Ag2 Mn1 in No. 71 by DFT-r2SCAN => ρλ product 10.6 10⁻¹⁶ Ω m², ρλ along the best axis 10.3 10⁻¹⁶ Ω m², resistivity–mean free path product along the least favorable axis 11.0 10⁻¹⁶ Ω m², spin polarization P of the electric current (P < 0 for minority spin) 52 %